Calculated properties

Bi on Sr's site in cubic SrTiO3 (space group Pm-3m) was studied in r²SCAN, where its bismuth Bader net charge at a total defect charge of +1 equals 1.99 e.